Computed values

Compound, Space group, Case, Theory, Calculated bandgap energy [eV]
Te2O3F2, P-1, -1% equibiaxial strain in (001), HSE06+D3(BJ), 4.76